Q: What does r2SCAN+D4 give for AsHfS₂Sc (R3̄m, No. 166) (element: S)?
A: The surface sulfur vacancy formation energy is 3.34 eV.